[ωB97M-V/SMD//B3LYP-D4] the first transition state in the aqueous cleavage of the Sc-O bond of ScF2(H2O)-OSc(OH)2(H2O) (a cluster model of Sc2O3) by HF, 3 further explicit waters, etchant at 1 mol/L, a path on which the metal first binds the new group; at this point: Sc-F forms: Wiberg bond order of the Sc–F bond being formed = 0.10